Calculated properties

Al4CO4 [No. 36] by TASK → onset of strong absorption (10 per μm) 7.057 eV, reflectance at 589 nm 6.243 %, refractive index at 589 nm 1.666, extinction coefficient at 589 nm 0.000, refractive index at 193 nm 1.979, extinction coefficient at 193 nm 0.091 [measured: Al4CO4 (orthorhombic): refractive index 2.01 (at 589 nm, greatest principal value)]
CaCo3SiGe3O12 [No. 148] by PET-OMat-S (machine-learned potential) (remark: without LO-TO splitting) → top optical phonon 701 cm⁻¹